DFT results

formula & case & theory & remark & infrared intensity (per cell, field normal to the surface) [km/mol] \\
\hline
otherwise H-covered Si(001)-2×1 & band of the wag of AsH2 bonded to Ge (one mode per cell) at the reacting site after the step AsH3(g) → AsH2* + H* (at the two atoms of one dimer (bare Ge and bare Ge)), 2.4 nm² cell & r2SCAN+rVV10 & not checked against measurements; this method's intensities are noisy on Si and Ge, and weak ones by twofold or more; the product may have lower forms & 6.1 \\